Computed values

CF2_ads on iridium (100); optB88-vdW//rev-vdW-DF2 (remark: the same calculation in rev-vdW-DF2 missed its lab check); formation energy relative to HF(g), CH4(g) and H2(g): 1.50 eV